formula  symmetry  functional  enthalpy of formation [eV per atom]
lithium trichlorostannate (LiSnCl3)  Pm, monoclinic  HSE06  -1.4
Hf2MnFe3  R-3m, rhombohedral  PBEsol  -0.3